| compound | symmetry | case | method | conduction-band effective mass [m₀] |
|---|---|---|---|---|
| SnTiHfS6 | R3 | sheet, 2 monolayers | HSE06+D3(BJ) | 0.51 |